Simulation summary

ClO$_2$Rb in Cmcm | DFT (r2SCAN) | minimum optical phonon frequency ω$_{min}$ at the Γ point (imaginary modes negative) 26.10 cm⁻¹ | relative permittivity ε$_r$ (electronic contribution, averaged over directions) 2.453 | directionally averaged long-wavelength refractive index 1.566
AgLu$_2$Pd in P4/mmm, same cell size and shape as Sc$_2$PdAg | MACE-MPA-0 (machine-learned potential) | minimum optical phonon frequency ω$_{min}$ at the Γ point (imaginary modes negative) 64.64 cm⁻¹
AuPd$_5$ in P4/mmm | hybrid DFT (HSE06) (remark: doubtful: it relaxed to a cell whose proportions differ from the given one's by over 8%) | minimum optical phonon frequency ω$_{min}$ at the Γ point (imaginary modes negative) 54.41 cm⁻¹
Hf4PtPd in P4/mmm, +2.4% uniaxial strain along [001], other dimensions held | DFT (r2SCAN) | minimum optical phonon frequency ω$_{min}$ at the Γ point (imaginary modes negative) 55.57 cm⁻¹
O$_6$PdPt$_2$Sr in Cmmm | DFT-PBEsol | minimum optical phonon frequency ω$_{min}$ at the Γ point (imaginary modes negative) 105.3 cm⁻¹
Be$_2$CdS$_5$Zn$_2$ in R3m, P = 12 GPa | DFT-PBEsol | minimum optical phonon frequency ω$_{min}$ at the Γ point (imaginary modes negative) 29.83 cm⁻¹ | relative permittivity ε$_r$ (electronic contribution, averaged over directions) 6.115 | directionally averaged long-wavelength refractive index 2.473 | linear birefringence (e-ray index minus o-ray index) 0.113
MoPt2-type Ni$_2$V, (001) biaxial strain, ε = -1.6% | DFT-PBEsol | minimum optical phonon frequency ω$_{min}$ at the Γ point (imaginary modes negative) 202.1 cm⁻¹
Ba$_2$Hg in I4/mmm | MACE-MPA-0 (machine-learned potential) | minimum optical phonon frequency ω$_{min}$ at the Γ point (imaginary modes negative) 56.95 cm⁻¹
Al$_2$Ga$_3$P$_3$Sb$_2$ in Imm2, (001) biaxial strain, ε = -3% | DFT (r2SCAN) | minimum optical phonon frequency ω$_{min}$ at the Γ point (imaginary modes negative) 49.07 cm⁻¹
HfAuAl in F-43m | PET-OMAD-S (machine-learned potential) | minimum optical phonon frequency ω$_{min}$ at the Γ point (imaginary modes negative) 162.2 cm⁻¹
hexagonal diamond Si in P63/mmc, -0.75% biaxial strain in the (0001) plane | EDIP (force field) | minimum optical phonon frequency ω$_{min}$ at the Γ point (imaginary modes negative) 188.3 cm⁻¹
Cd2Ag3 in Immm, -4.5% uniaxial strain along [001] | PET-OMat-S (machine-learned potential) | minimum optical phonon frequency ω$_{min}$ at the Γ point (imaginary modes negative) 35.90 cm⁻¹
Pt3Ga in Pm-3m, on the lattice of Pt3Sn | DFT-PBEsol | minimum optical phonon frequency ω$_{min}$ at the Γ point (imaginary modes negative) 64.81 cm⁻¹
BaF$_2$Sr in R$\bar{3}$m | DFT-PBEsol | minimum optical phonon frequency ω$_{min}$ at the Γ point (imaginary modes negative) 72.15 cm⁻¹
Al$_3$As$_2$GaSb$_2$ in P3m1, [0001]–[11$\bar{2}$0] shear strain: +3.38% | DFT (r2SCAN) | minimum optical phonon frequency ω$_{min}$ at the Γ point (imaginary modes negative) 44.15 cm⁻¹
BaCu$_4$P$_2$ in Cmmm | hybrid DFT (HSE06) | minimum optical phonon frequency ω$_{min}$ at the Γ point (imaginary modes negative) -36.04 cm⁻¹
Cs$_2$Hf$_2$Hg$_3$S$_8$ in P$\bar{1}$ | DFT-PBEsol | minimum optical phonon frequency ω$_{min}$ at the Γ point (imaginary modes negative) 22.97 cm⁻¹ | relative permittivity ε$_r$ (electronic contribution, averaged over directions) 5.477 | directionally averaged long-wavelength refractive index 2.340
Ag$_5$Ni in Cmmm | EAM (force field) | minimum optical phonon frequency ω$_{min}$ at the Γ point (imaginary modes negative) 97.12 cm⁻¹
BiInO$_2$ in P6$_3$/mmc, (11$\bar{2}$0) biaxial strain, ε = -3.6% | DFT (r2SCAN) | minimum optical phonon frequency ω$_{min}$ at the Γ point (imaginary modes negative) 25.56 cm⁻¹
HgCu4 in I4/m, -2% uniaxial strain along [110] | PET-OMat-S (machine-learned potential) | minimum optical phonon frequency ω$_{min}$ at the Γ point (imaginary modes negative) 94.82 cm⁻¹
MgZrCu4 in F-43m | EAM (force field) | minimum optical phonon frequency ω$_{min}$ at the Γ point (imaginary modes negative) 84.20 cm⁻¹
Bi<sub>2</sub>CrAlO<sub>6</sub> in R3 | DFT-PBEsol | minimum optical phonon frequency ω$_{min}$ at the Γ point (imaginary modes negative) 83.29 cm⁻¹
SSeSnSr in Pmm2 | PET-OMat-S (machine-learned potential) | minimum optical phonon frequency ω$_{min}$ at the Γ point (imaginary modes negative) -51.20 cm⁻¹
1T-TiS2 in P-3m1, -2% uniaxial strain along [11-20] | r²SCAN+D3(BJ) | minimum optical phonon frequency ω$_{min}$ at the Γ point (imaginary modes negative) 145.3 cm⁻¹
BaSrAgBi in F-43m, at 4 GPa | PBEsol+D3 | minimum optical phonon frequency ω$_{min}$ at the Γ point (imaginary modes negative) 71.10 cm⁻¹
CoGaLa$_2$Sb in P4/mmm | DFT-PBEsol | minimum optical phonon frequency ω$_{min}$ at the Γ point (imaginary modes negative) 57.04 cm⁻¹
FTl in P4/nmm, P = 0.5 GPa | rVV10 | minimum optical phonon frequency ω$_{min}$ at the Γ point (imaginary modes negative) 39.11 cm⁻¹
Pt$_5$W in P$\bar{6}$2m, P = 3 GPa | CHGNet 0.3.0 (machine-learned potential) | minimum optical phonon frequency ω$_{min}$ at the Γ point (imaginary modes negative) 63.12 cm⁻¹
Cd$_2$OTe in I$\bar{4}$2d, (001) in-plane biaxial strain of +3%, no out-of-plane cell relaxation | DFT-PBEsol | minimum optical phonon frequency ω$_{min}$ at the Γ point (imaginary modes negative) 46.12 cm⁻¹
As$_4$GeSTe$_6$ in P$\bar{3}$m1 | r²SCAN+rVV10 | minimum optical phonon frequency ω$_{min}$ at the Γ point (imaginary modes negative) -47.03 cm⁻¹
Ag$_2$GaInS$_4$ in I$\bar{4}$ | MACE-MPA-0 (machine-learned potential) | minimum optical phonon frequency ω$_{min}$ at the Γ point (imaginary modes negative) 40.65 cm⁻¹
Al$_3$Ga$_2$InN$_6$ in Cm, (001) biaxial strain, ε = -1.5% | DFT (r2SCAN) | minimum optical phonon frequency ω$_{min}$ at the Γ point (imaginary modes negative) 143.0 cm⁻¹ | relative permittivity ε$_r$ (electronic contribution, averaged over directions) 4.963 | directionally averaged long-wavelength refractive index 2.228